Simulation summary

GGA-PBEsol gives the band of the antisymmetric C-H stretch of CH3 bonded to C (2 modes per cell) at the reacting site before the step O-H* + O-Ru(EtCp)* → (O)2Ru* + EtCpH (earlier: Ru(EtCp)(dmpd) binds at O-H and loses dmpd as Hdmpd; dmpd = 2,4-dimethylpentadienyl) on amorphous SiO2 with 4.1 OH per nm² (1.5 nm² cell) (remark: such values missed their lab check in r2SCAN+rVV10; one small patch, and a learned potential made the glass) a harmonic band position averaged over modes with intensities as weights of 3031 cm⁻¹.